Computed values

| compound | space group | system | method | remark | result |
|---|---|---|---|---|---|
| cubic TiRuNiAl | F$\bar{4}$3m, cubic | neutral Al antisite on the Ni site (AlNi), vs. pure elements, 32 atoms/cell | r2SCAN+rVV10 | - | defect formation energy 0.62 eV |
| rhombohedral Pd$_3$Se$_4$ | R$\bar{3}$m, rhombohedral | neutral Se vacancy (VSe) (site 2 of 2), 28-atom simulation cell | HSE03 | - | density of states within about 0.4 eV of the Fermi level 0.282 states/eV per atom |
| trigonal SrFeCr$_2$O$_8$ | P$\bar{3}$m1, trigonal | neutral H interstitial defect (H$_{\mathrm{i}}$), 36-atom simulation cell | DFT (PBEsol) | doubtful | density of states within about 0.4 eV of the Fermi level 0.259 states/eV per atom; spin polarisation near the Fermi level -95.85 %; net spin moment of the cell 11 μB; largest spin moment on one atom 3.353 μB |
| cubic barium tin oxide | Pm$\bar{3}$m, cubic | P dopant on a Sn site (PSn), substitution level 1/8 | r2SCAN meta-GGA | doubtful | net spin moment of the cell 0.408 μB; largest spin moment on one atom 0.108 μB |
| triclinic SrBiAsO$_5$ | P$\bar{1}$, triclinic | Cl dopant on an O site (ClO) (site 5 of 5), substitution level 1/30 | HSE06 hybrid DFT | - | theoretical gap between filled and empty levels 1.953 eV; net spin moment of the cell 1 μB; largest spin moment on one atom 0.159 μB |
| trigonal Co$_3$AuSn$_2$ | P$\bar{3}$m1, trigonal | (10$\bar{1}$0) surface plane, 11.2 Å thick | DFT-LDA | - | work function 4.59 eV |
| orthorhombic Ta$_{11}$Ru | Immm, orthorhombic | (001) surface plane, 6.9 Å thick | r2SCAN meta-GGA | - | density of states within about 0.2 eV of the Fermi level 1.185 states/eV per atom |
| trigonal LiBaBiCl$_6$ | P312, trigonal | - | DFT (PBEsol) | - | volume 29.1 Å³/atom |